HSE run on Sr3Pd4Bi2Sb2 (P-3m1) finished: near-Fermi-level density of states (DOS, window half-width ≈ 0.4 eV) = 0.267 states/eV per atom
HSE12s run on Zr₄CoGa (P4/mcc) finished: near-Fermi-level density of states (DOS, window half-width ≈ 0.4 eV) = 1.043 states/eV per atom
GGA-PBEsol run on Ni5Al (Cmmm) finished: near-Fermi-level density of states (DOS, window half-width ≈ 0.4 eV) = 1.223 states/eV per atom, spin polarisation of the electronic states near the Fermi level = -24.45 %, maximum local spin moment = 0.267 Bohr magnetons
HISS run on Pt₂CuAl (P4/mmm), indium atom occupying a platinum lattice site, substituted fraction x = 1/16 finished: near-Fermi-level density of states (DOS, window half-width ≈ 0.4 eV) = 0.173 states/eV per atom
GGA-PBEsol run on Ta₂NbCN₂ (P3m1), oxygen atom occupying a nitrogen lattice site (next to 6 Ta), substituted fraction x = 1/8 finished: near-Fermi-level density of states (DOS, window half-width ≈ 0.4 eV) = 0.347 states/eV per atom
r²SCAN run on Mg₂Sc₂Pt₃ (R3̄m) finished: near-Fermi-level density of states (DOS, window half-width ≈ 0.4 eV) = 0.463 states/eV per atom
rev-vdW-DF2 run on Ca₃Ga₂Ge₄ (C2/m) finished: near-Fermi-level density of states (DOS, window half-width ≈ 0.4 eV) = 0.222 states/eV per atom
r²SCAN+rVV10 run on Nb₁₄FePt (P4/mmm) finished: near-Fermi-level density of states (DOS, window half-width ≈ 0.4 eV) = 0.811 states/eV per atom
GGA-PBEsol run on Y2Sc4Ge3O2 (I4/mmm), neutral Ge vacancy (9-fold site), 33-atom cell finished: near-Fermi-level density of states (DOS, window half-width ≈ 0.4 eV) = 0.585 states/eV per atom
DFT-LDA run on Pd₂AgZn (Fm3̄m), neutral palladium on the silver site, 32-atom simulation cell finished: near-Fermi-level density of states (DOS, window half-width ≈ 0.4 eV) = 0.261 states/eV per atom
rVV10+SOC run on Hf₄FeZn (P4/mmm) finished: near-Fermi-level density of states (DOS, window half-width ≈ 0.4 eV) = 0.812 states/eV per atom
HSE run on BaRh₂P₂ (I4/mmm), iridium atom occupying a rhodium lattice site, substituted fraction x = 1/10 finished: near-Fermi-level density of states (DOS, window half-width ≈ 0.4 eV) = 0.434 states/eV per atom
GGA-PBEsol run on MnAl₅ (P2₁/m) finished: near-Fermi-level density of states (DOS, window half-width ≈ 0.4 eV) = 0.562 states/eV per atom
vdW-DF-C09 run on Ti₆MoCo₅ (Cmmm) finished: near-Fermi-level density of states (DOS, window half-width ≈ 0.4 eV) = 0.944 states/eV per atom
HSE run on BaSbAs₂ (C2/m) finished: near-Fermi-level density of states (DOS, window half-width ≈ 0.4 eV) = 0.045 states/eV per atom
r²SCAN+rVV10 run on Fe2Co (P-6m2), Pd substituting for Co, 1 in 18 finished: near-Fermi-level density of states (DOS, window half-width ≈ 0.4 eV) = 0.946 states/eV per atom, spin polarisation of the electronic states near the Fermi level = -71.24 %, M_tot per cell = 128.8 Bohr magnetons, maximum local spin moment = 2.849 Bohr magnetons
rVV10 run on TiMo3S2Se6 (Cm), P substituting for S (next to 1 Mo and 2 Ti), 1 in 4 finished: near-Fermi-level density of states (DOS, window half-width ≈ 0.4 eV) = 0.393 states/eV per atom
r²SCAN+D3(BJ) run on Nb₂W₂S₇Te (Cm) (remark: doubtful: the cell's symmetry or starting geometry may have kept it from a lower structure) finished: near-Fermi-level density of states (DOS, window half-width ≈ 0.4 eV) = 0.469 states/eV per atom
r²SCAN+SOC run on Ga₂Al₂N₃As (Cm), neutral gallium vacancy defect (site 4 of 4), 32-atom simulation cell finished: near-Fermi-level density of states (DOS, window half-width ≈ 0.4 eV) = 0.074 states/eV per atom
r²SCAN run on Rh₂PtNiAl₄ (R3̄m), neutral rhodium vacancy defect, 32-atom simulation cell finished: near-Fermi-level density of states (DOS, window half-width ≈ 0.4 eV) = 0.419 states/eV per atom
GGA-PBEsol run on ordered Ta₀.₆Nb₀.₄C (Immm), neutral tantalum vacancy defect (site 1 of 2), 50-atom simulation cell finished: near-Fermi-level density of states (DOS, window half-width ≈ 0.4 eV) = 0.303 states/eV per atom
r²SCAN+SOC run on Au₉Ag₂Sn (P4/mmm), neutral tin on the silver site, 24-atom simulation cell finished: near-Fermi-level density of states (DOS, window half-width ≈ 0.4 eV) = 0.327 states/eV per atom
r²SCAN+rVV10 run on Mg₅Rh₄In (P4/mmm), neutral magnesium self-interstitial, 40-atom simulation cell finished: near-Fermi-level density of states (DOS, window half-width ≈ 0.4 eV) = 0.439 states/eV per atom
DFT-LDA run on Co₃AgPd₂Sb₆ (R3̄) finished: near-Fermi-level density of states (DOS, window half-width ≈ 0.4 eV) = 0.666 states/eV per atom
GGA-PBEsol run on W2RuCuAl4 (Pmm2), neutral Cu-on-W antisite (14-fold site), 32-atom cell finished: near-Fermi-level density of states (DOS, window half-width ≈ 0.4 eV) = 0.466 states/eV per atom
r²SCAN run on Ru₂NiGa₃ (P4/mmm) finished: near-Fermi-level density of states (DOS, window half-width ≈ 0.4 eV) = 0.552 states/eV per atom
r²SCAN+D3(BJ)+SOC run on Hf₄O (Pm3̄m) finished: near-Fermi-level density of states (DOS, window half-width ≈ 0.4 eV) = 0.672 states/eV per atom
GGA-PBEsol run on CuCoNiS4 (Imma), neutral Co-on-Ni antisite, 28-atom cell finished: near-Fermi-level density of states (DOS, window half-width ≈ 0.4 eV) = 0.462 states/eV per atom
r²SCAN+rVV10 run on Ag₄BiSb (F4̄3m), neutral silver on the antimony site, 48-atom simulation cell finished: near-Fermi-level density of states (DOS, window half-width ≈ 0.4 eV) = 0.381 states/eV per atom
vdW-DF2 run on HfNbCr₄ (F4̄3m), cobalt atom occupying a chromium lattice site, substituted fraction x = 1/16 finished: near-Fermi-level density of states (DOS, window half-width ≈ 0.4 eV) = 1.068 states/eV per atom
GGA-PBEsol run on Ta₃NbV₂C₆ (P4mm), titanium atom occupying a vanadium lattice site (site 1 of 2), substituted fraction x = 1/8 finished: near-Fermi-level density of states (DOS, window half-width ≈ 0.4 eV) = 0.405 states/eV per atom
r²SCAN run on Sc₂BiS (R3̄m), chlorine atom occupying a sulfur lattice site, substituted fraction x = 1/7 finished: near-Fermi-level density of states (DOS, window half-width ≈ 0.4 eV) = 0.469 states/eV per atom